Computed values

When sillenite-type Bi12SiO20 (calculated at 300 K) is calculated with r²SCAN, the κL is 0.82 W/(m·K), the lattice thermal conductivity κ_pure of isotopically pure material is 0.82 W/(m·K), the polycrystalline lattice thermal conductivity (100 nm grain size) is 0.80 W/(m·K), the lattice thermal diffusivity is 0.38 mm²/s, the volumetric specific heat at constant volume is 2.16 MJ/(m³ K) and the heat-capacity-weighted anharmonic phonon linewidth as a percentage of frequency is 7.2.
We ran r2SCAN+rVV10 on Ba3SrCa2Te6 (C2/m, no. 12) (calculated at 600 K) and found that its phonon frequency below which 50% of the heat is carried for a grain size of 100 nm is 48 1/cm and its phonon frequency below which 90% of the heat is carried for a grain size of 100 nm is 87 1/cm.